Simulation summary

Within DFT (PBEsol), Ga6Mn6Mg (P6/mmm, #191) (remark: doubtful) is found to have a net magnetization of 0.73 μ_B/atom.

Within DFT (PBEsol), Mn2Ca2N (P4/mmm, #123) (-1% biaxial strain in the (001) plane) is found to have a net magnetization of 0.00 μ_B/atom.

Co2PtNi (Cmmm) was studied in DFT (PBE), where its net magnetization equals 1.13 μ_B/atom.

Ti3VO8 (P63mc) was studied in DFT (r2SCAN), where its net magnetization equals 0.08 μ_B/atom.